1. C<sub>2</sub>SbH<sub>7</sub> (space group #31): r2SCAN+D4 D<sub>calc</sub> 2.02 g cm⁻³, E<sub>hull</sub> (compound itself excluded from the hull) 185 meV/atom
2. NaAlH<sub>4</sub> (sodium aluminum hydride) (space group #63): G0W0@r2SCAN calculated E<sub>g</sub>^dir (G0W0+SOC) 6.01 eV, lowest direct bandgap relative to the fundamental bandgap (one-shot GW with spin-orbit interaction) 1.08 eV
3. LiAlS2 (space group I-42d): r2SCANh calculated band gap E<sub>g</sub> 4.42 eV
4. RhCoGe<sub>2</sub> (space group #11), no spin: DFT-r2SCAN K<sub>0</sub> 169 GPa
5. CdLuRbF<sub>6</sub> (space group #147): DFT-r2SCAN ΔE<sub>f</sub> -3.44 eV atom⁻¹
6. La<sub>2</sub>CCl<sub>2</sub> (space group #166): r2SCAN+rVV10 total magnetic moment per atom 0.00 μB per atom
7. HgThLi<sub>2</sub> (space group #225): DFT-r2SCAN total magnetic moment per atom 0.00 μB per atom
8. Al<sub>2</sub>SrSe<sub>4</sub> (space group #66): mBJ calculated mBJ band gap indirectness (E<sub>dir</sub> − E<sub>g</sub>) 0.09 eV
9. Tc<sub>2</sub>SrBaO<sub>6</sub> (space group #225): DFT-r2SCAN calculated min. direct gap 1.53 eV
10. SrCsH<sub>3</sub> (space group #221), start: HSE06: G0W0@HSE06 minimum direct energy gap E<sub>g</sub> from HSE06-based G₀W₀ 5.67 eV, smallest vertical gap relative to the band gap E<sub>g</sub>, both from HSE06-based G₀W₀ 0.00 eV
11. Ag<sub>6</sub>GdNaO<sub>8</sub> (space group #200): DFT-r2SCAN (remark: the magnetic order is undecided) total magnetic moment per atom 0.44 μB per atom
12. EuCl<sub>2</sub> (europium dichloride) (space group #62): DFT-PBE D<sub>calc</sub> 4.73 g cm⁻³, E<sub>hull</sub> (compound itself excluded from the hull) 20 meV/atom, cohesive energy per atom 4.00 eV atom⁻¹; vs measured: density = 4.9 g/cm³ (PbCl2 type, 298 K, X-ray diffraction)
13. CuPb<sub>3</sub>O<sub>3</sub>Br<sub>2</sub> (space group #12): DFT-r2SCAN ΔE<sub>f</sub> -1.08 eV atom⁻¹
14. PdCoLiF<sub>6</sub> (space group #163): DFT-r2SCAN total magnetic moment per atom 0.00 μB per atom
15. LiAlSe2 (space group Pna21, no. 33): r2SCANh ΔE<sub>f</sub> -1.30 eV atom⁻¹
16. BaBiTeS2 (space group P21/c): r2SCAN+rVV10 ΔE<sub>f</sub> -1.16 eV atom⁻¹
17. Ca2CrRuO6 (space group P2_1/c, #14): DFT-r2SCAN D<sub>calc</sub> 4.98 g cm⁻³, cohesive energy per atom 5.53 eV atom⁻¹
18. AlPdLa (space group #189): DFT-r2SCAN D<sub>calc</sub> 6.84 g cm⁻³, E<sub>hull</sub> (compound itself excluded from the hull) -18 meV/atom, cohesive energy per atom 4.71 eV atom⁻¹, DOS at the Fermi level 0.68 per eV per atom
19. LiEuN (space group P42/mmc): DFT-r2SCAN highest magnetic moment on any atom 6.57 μ_B, magnetization 1.65 T, spin polarization ratio at the Fermi energy (absolute value) 94 %, min(E<sub>non</sub>-FM) − E<sub>FM</sub> 25 meV per magnetic atom
20. InSr<sub>2</sub>RbBr<sub>6</sub> (space group #11): r2SCAN+rVV10 D<sub>calc</sub> 4.02 g cm⁻³, E<sub>hull</sub> (compound itself excluded from the hull) 41 meV/atom, cohesive energy per atom 3.61 eV atom⁻¹
21. Cs2Cu2TiTe4 (space group P42/mcm): DFT-PBE calculated band gap E<sub>g</sub> 1.02 eV
22. Na2CdO2 (space group Cc): r2SCAN+U D<sub>calc</sub> 4.28 g cm⁻³, E<sub>hull</sub> (compound itself excluded from the hull) 17 meV/atom
23. HgRb (space group #194): DFT-r2SCAN cell volume per atom 46.9 A^3/atom
24. ZrCr4P2 (space group P42/mnm): DFT-r2SCAN ΔE<sub>f</sub> -0.57 eV atom⁻¹
25. cubic rhodium silicide (space group #198), compare: structure: RPBE against the same structure RPBE energy above the lower-energy polymorph in the attempt's report 31 meV/atom
26. RbTaN2 (space group I-42d): DFT-r2SCAN total magnetic moment per atom 0.00 μB per atom
27. Sn<sub>2</sub>TaHf<sub>5</sub>B (space group #38): DFT-r2SCAN ΔE<sub>f</sub> -0.43 eV atom⁻¹
28. Pt<sub>3</sub>Ca<sub>2</sub>O<sub>8</sub> (space group #166): DFT-HSE06 calculated min. direct gap 3.07 eV
29. Tl<sub>2</sub>GeTeO<sub>6</sub> (space group #146): r2SCAN+rVV10 cell volume per atom 16.4 A^3/atom
30. Li2EuSiO4 (space group I-42m): the free ion's multiplets effective paramagnetic moment μ<sub>eff</sub> of the isolated f-electron ion at 300 K 7.9 μ_B
31. Cr<sub>4</sub>Na<sub>3</sub>O<sub>8</sub> (space group #160): DFT-r2SCAN D<sub>calc</sub> 4.15 g cm⁻³, E<sub>hull</sub> (compound itself excluded from the hull) 40 meV/atom, cohesive energy per atom 4.91 eV atom⁻¹
32. CuPt-ordered Ga<sub>0.5</sub>Al<sub>0.5</sub>As (space group #160): DFT-r2SCAN ε<sub>∞</sub> (r2SCAN) 9.78